{"compound": "MgAg3", "space_group": "I4/mmm", "system": "(100) surface, 4.1 Å film", "method": "PBE", "remark": "doubtful", "D(E) averaged from about 0.2 eV below to about 0.2 eV above EF [states/eV per atom]": 0.359}
{"compound": "AgCuAl2(100) slab", "space_group": "Imm2", "system": "d_slab = 7.3 Å", "method": "r2SCAN", "remark": "doubtful", "D(E) averaged from about 0.2 eV below to about 0.2 eV above EF [states/eV per atom]": 0.220}
{"compound": "CoPtAl2", "space_group": "P4/mmm", "system": "(110) surface, 8.5 Å film", "method": "PBE", "D(E) averaged from about 0.2 eV below to about 0.2 eV above EF [states/eV per atom]": 0.462, "spin polarization near EF [%]": -4.38, "largest single-site spin moment (m_max) [μB]": 0.380}
{"compound": "Mn2AlSb", "system": "(100) film, thickness ≈ 10 Å, indices referred to the ordered cell, Pb substituted for the outermost Sb", "method": "PBE", "D(E) averaged from about 0.2 eV below to about 0.2 eV above EF [states/eV per atom]": 0.793, "spin polarization near EF [%]": -45.68, "largest single-site spin moment (m_max) [μB]": 3.336}